Calculated properties

Compound; Symmetry; Case; Method; Remark; Result
RuCl2(CO)3 on Al/Ru-terminated RuAl(110); -; -; rev-vdW-DF2; -; "longest Ru-C bond length in the adsorbate 2.06 Å; longest C-O bond length in the adsorbate 1.24 Å; Ru–Cl bond length in the adsorbate 2.61 Å"
4-atom Mg cluster on the hydroxylated m-HfO2 (-111) surface, with terminal and bridging OH coverages of 2.3 and 2.3 nm⁻²; -; before reaction with the surface; rev-vdW-DF2; "the same calculation in r2SCAN+rVV10 missed its lab check; may include a change of the surface itself"; relative energy of the upright or heaped isomer with respect to the flat-lying isomer 0.23 eV
amorphous Si3N4 with NH2 and NH (rearranged configuration); -; one impact of a neutral 25 eV Ne atom, incident along the normal, aimed at a point 0.1 Å from the highest Si atom, on a line that passes 0.60 Å from H 0.7 Å above the top and 0.66 Å from N at the top, slab at 0 K; r²SCAN; "not checked against measurements; a longer run might end differently; one trajectory, not a mean; a learned potential made the glass"; E_final − E_initial (relaxed slab + outgoing species at rest vs. untouched slab + free projectile) 6.46 eV
intermediate (IM) formed from RhCl3 and GeH2 en route to the insertion product Rh(GeH2Cl)Cl2 in the gas phase; -; spin singlet, original and newly formed bonds coexisting; ωB97X-D3(BJ); -; "rhodium–chlorine distance for the bond that the reaction cleaves 2.52 Å; bond order (Mayer) of the Rh–Cl bond broken on going from reactants to products 0.46; Rh–Ge separation for the bond created by the reaction 2.27 Å; Mayer bond order of the Rh–Ge bond formed in the reaction 0.97; Ge–Cl separation for the bond created by the reaction 2.23 Å; Mayer bond order of the Ge–Cl bond formed in the reaction 0.76"
oxidation of the Si-Si bond in the silicon cluster model SiH2(SiH3)-SiH3 by H2O2 in aqueous solution; -; no further explicit waters, etchant at 1 mol/L, one-step oxidation; DLPNO-CCSD(T)/CBS//B3LYP-D4 plus ωB97M-V/SMD solvation; "this method missed its lab check; the change with temperature is unreliable; another saddle is lower in this method"; log₁₀(k_TST/s⁻¹) per bond (80 °C, [etchant] = 1 M) -13.1
otherwise H-passivated Si(110) surface; -; reaction SiH3Cl(g) → SiH3* + Cl* (dissociative adsorption) at two top atoms that face each other across a trough (bare Si and bare Si), A = 1.25 nm² per surface cell; transition-state theory on HSE06-D3(BJ)//r²SCAN+rVV10; r2SCAN+rVV10 missed its lab check on barriers; "log10 r (r in s⁻¹ per free site), from the gas phase at 1 Torr and 400 °C 1.5; log10 r (r in s⁻¹ per free site), from the gas phase at 1 Torr and 600 °C 1.9; log10 r (r in s⁻¹ per free site), from the gas phase at 1 Torr and 800 °C 2.1; log10 r (r in s⁻¹ per free site), from the gas phase at 1 Torr and 1000 °C 2.4; log₁₀ of the first-order rate constant for reaction from the adsorbed state, in s⁻¹, at 400 °C 8.7; log₁₀ of the first-order rate constant for reaction from the adsorbed state, in s⁻¹, at 600 °C 9.5"
wurtzite BeO; -; V_O, in the q = +2 charge state; PBEsol (partly with r²SCAN force constants) + T-matrix; "not checked against measurements; the defect's scattering is probably a little low; a charged defect's resonance can depend on the cell's size; a lower structure may have been missed; this charge state may not be the stable one"; lowest-lying phonon scattering resonance frequency, phase-shift derived, sharp or broad 6.8 THz
SiH(CH3)3* → Si(CH3)3* + H* on Mo(110) precovered with 5.3 I/nm²; -; in-plane cell area 1.12 nm²; harmonic transition-state theory on rev-vdW-DF2; "this method missed its lab check on clean surfaces' barriers; may be too fast, as any rise to the separated fragments isn't counted"; "log10 k_fwd (s⁻¹) at 200 °C 4.9; log10 k_fwd (s⁻¹) at 300 °C 5.9; log10 k_fwd (s⁻¹) at 400 °C 6.6"
low quartz (O2Si); -; Ga–K defect pair (Ga_{Si}–K_{i}), in the q = 0 charge state; r²SCAN; such values missed their lab check; "Si 2p initial-state CLS (binding-energy scale, perfect-crystal reference) of one atom at a distance of 4.0 Å from the defect centre -0.58 eV; Si 2p initial-state CLS (binding-energy scale, perfect-crystal reference) of one atom at a distance of 4.3 Å from the defect centre 0.50 eV"
TiC; Fm-3m; Sn migration by the vacancy mechanism, on C's site, paired with a vacancy of C, rich limits set by the pure elements or spontaneous vacancies, ignoring other compounds; r²SCAN; "this method missed its lab check; diffusion in real samples may be far faster"; "activation energy of diffusion with equilibrium vacancies, Ti-rich 2.78 eV; activation energy of diffusion with equilibrium vacancies, C-rich 3.59 eV"
a-In–Ga–Zn–O with cation ratio In:Ga:Zn = 3:2:1; -; "O atom (bonded to 2 In and 1 Ga; to 3 In and 1 Ga without the defect; 3.14 Å from the defect) at an O vacancy holding one H (charge -1; as H on metal; the missing O was bonded to 4 In; nearest metals In at 1.9 Å, In at 2.1 Å, In at 2.4 Å, In at 2.9 Å and Ga at 3.5 Å)"; LAK on r²SCAN geometries; "such values missed their lab check; a learned potential made the glass; it may ionize in a larger cell; metals trap two of the electrons, and in HSE06 such forms are almost never as stable as charge +1"; ¹⁷O C_Q 4.36 MHz
hydroxylated bixbyite Y2O3(111) (3.1 bridging OH nm⁻²) after exchange of 3.1 OH nm⁻² for Br; -; surface area of 1.94 nm² per cell; rev-vdW-DF2//r²SCAN+rVV10; -; shift of the vacuum level from the unmodified surface, relative to the potential deep in the slab 1.78 eV
clean Ti(0001); -; "surface Ti atom (bonded to H and 9 Ti, and to Si of the adsorbate; 0.1 Å above the adsorbate-free surface's top heavy atom) beside the adsorbed product of the step SiH4 → SiH3* + H*, θ = 0.84 nm⁻²"; PBEsol ΔSCF on r²SCAN+rVV10 geometries; "its lab check passed, but had no case like this; the product may have lower forms"; "binding energy of the Ti 2p3/2 photoemission line (zero at the Fermi level, calibrated using one measured line) 453.61 eV; Ti 2p3/2 BE shift from the substrate signal -0.13 eV"
first transition state in the aqueous cleavage of the In-O bond of In(OH)2(H2O)-OZn(OH)(H2O)2 (a cluster model of an oxide of In, Ga, Zn or Sn, such as IGZO or ITO) by oxalic acid; -; "3 further explicit waters, etchant at 1 mol/L, a path on which the metal first binds the new group; at this point: In-O forms"; ωB97M-V/SMD//B3LYP-D4; -; Wiberg bond order of the In–O bond being formed 0.15
thermal ALD of Cu on Cu(111) from Cu(P(CH3)3)Cp, then CH3CH(CH3)OH; -; doses: 10 Pa for 2 s then 100 Pa for 10 s, with 5 s purges; a mean-field microkinetic model on r²SCAN+rVV10//rev-vdW-DF2 (worse than guessing on published processes); "this model missed its lab check; the precursor already loosens a ligand as it lands; the model has no sink for the precursor's carbon, so any that stays limits growth; no growth of Cu; that may be false, as this functional puts deposition too far uphill"; net growth per cycle of copper at a deposition temperature of 100 °C 0.00 atoms/nm²
the reaction SiH3N(CH3)2* → N(CH3)2* + SiH3* on Si-terminated CoSi2(111) precovered with 5.4 Co per nm²; -; 1.12 nm² cell; rev-vdW-DF2; "this method missed its lab check on clean surfaces' barriers; an adsorbed state may be short-lived; it may split as it lands"; intrinsic activation energy of the surface step, from the adsorbed reactant 1.40 eV